Computed values

Q: What does r²SCAN give for the hafnium tantalum niobium carbide HfTaNbC3 [P3m1] ((11-20) plane strained biaxially by +1.2%)?
A: The cell length a is 3.225 Å, the unit-cell parameter c is 7.919 Å, the theoretical density is 11.47 g/cm³, the ⟨d_NN⟩ is 2.254 Å, the distance from carbon to the closest atom in its first coordination shell is 2.226 Å and the maximum first-shell C–neighbour separation r_max is 2.334 Å.

Task: estimate the r²SCAN+D3(BJ)-ATM result for InGa2B2As5 [Imm2].
Answer: mean atomic volume 19.5 Å^3/atom

Q: What does DFT-LDA give for TiSiC2 [P-4m2] (remark: doubtful: the gap is so narrow that the bands may be inverted)?
A: The CBM effective mass is 0.46 m₀.

Task: estimate the r²SCAN result for Ni4GeSi [P4mm].
Answer: cell length a 3.445 Å, unit-cell parameter c 5.902 Å, theoretical density 7.954 g/cm³ and ⟨d_NN⟩ 2.259 Å

Task: estimate the GGA-PBEsol result for the copper gold nitride Cu3AuN [Pm-3m].
Answer: resistivity ρ at 300 K 12.1 μΩ·cm

Q: What does MACE-MPA-0 (machine-learned potential) give for NiSiO3 (nickel metasilicate) [R-3] (uniaxial ε_[0001] = -2.25%, ε_⊥ = 0) (remark: without LO-TO splitting)?
A: The ω_max(Γ) is 793 cm-1.

Q: What does MACE-MPA-0 (machine-learned potential) give for the potassium yttrium ruthenium hydride KYRuH6 [F-43m]?
A: The softest optical mode frequency at q = 0 (negative if unstable) is 121.6 cm-1.

Task: estimate the r²SCAN result for BaPbMgO2Br2 [Cm].
Answer: static dielectric constant ε_0 13.0